[r²SCAN] ZnTe (110)–ScCu interface: interfacial energy = -0.68 J/m²
[r²SCAN] SiGe (110)–ScSe interface: interfacial energy = 0.45 J/m²